DFT-r2SCAN gives Cu6InSn [#187] an elastic constant (C11) of 163 GPa, an elastic constant (C12) of 97.7 GPa, an elastic constant (C13) of 96.0 GPa, an elastic constant (C33) of 219 GPa and an elastic constant (C44) of 54.0 GPa. DFT-r2SCAN gives CaAu4Al2 [#139] an interband ε2 (3 eV) of 10 and an interband ε2 (5 eV) of 5.2. r2SCAN+rVV10 gives Cs3Bi2NpSe6 [#12] a sizes of spin moments (with spin-orbit coupling, Np) of 3.60 μB. DFT-r2SCAN gives La2Pt4Al3Ge [#115] (remark: metallic, and in good metals electrons carry most of the heat) a bulk over shear modulus of 6.05, a longitudinal sound speed of 3.88 km/s, a transverse sound speed of 1.43 km/s, a mean sound speed of 1.62 km/s, a Debye temperature of 180 K and a minimum lattice thermal conductivity of 0.52 W/(m K).